Calculated properties

compound	space group	system	method	remark	result
MoCoNiSi3	R3m	-	DFT (PBEsol)	-	lattice constant a 3.769 Å; lattice constant c 19.52 Å; density 6.176 g/cm³; mean distance to the nearest neighbour 2.326 Å; shortest distance between two atoms 2.303 Å
Sn3V2O8	C2	sheet, 3 layers	LDA+U	-	ionization potential 5.8 eV
orthorhombic tungsten molybdenum silicide WMo₂Si₆	C222	-	DFT (r2SCAN)	doubtful: the gap is so narrow that the bands may be crossed or inverted	calculated band gap 0.0 eV
hexagonal scandium copper silicide ScCuSi	P6̄2m	-	DFT (PBEsol)	-	volume 15 Å³ per atom
TiSi2	-	(001) film, about 9 Å thick, with Ta for the outermost Ti	DFT (LDA)	-	work function 4.4 eV
BiGaCS	R3m	-	PBE+D3(BJ)	-	volume 22 Å³ per atom
zircon-type ZrSiO₄	-	(110) surface, 7.0 Å thick	HSE06@PBE	-	calculated smallest direct gap 6.298 eV
titanium tin selenide TiSnSe₄	-	Sb_{Sn} center in a sheet, x_Sb = 16.7%	DFT (r2SCAN)	-	density of states within about 0.4 eV of the Fermi level 0.207 states/eV per atom
CrMoCN	P3m1	(11-20) surface, 7.0 Å film	DFT (LDA)	doubtful	density of states within about 0.2 eV of the Fermi level 0.551 states/eV per atom
orthorhombic hafnium oxide Hf₃O₈	Cmmm	(010) surface, 16.8 Å thick	SevenNet-0 (machine-learned potential)	-	surface energy 0.8 J/m²
trigonal tantalum zinc sulfide Ta₂ZnS₄	P3̄m1	-	PBE+D3(BJ)	doubtful	density of states within about 0.2 eV of the Fermi level 0.152 states/eV per atom
hexagonal tantalum niobium nitride Ta₅NbN₆	P6̄2m	(101̄0) surface, 13.5 Å thick	rev-vdW-DF2	-	work function 4.9 eV